crystal  space group  method  density of states within about 0.2 eV of the Fermi level [states/eV per atom]
Ni3Ag3Ga2  Pmmm  SOGGA11  0.465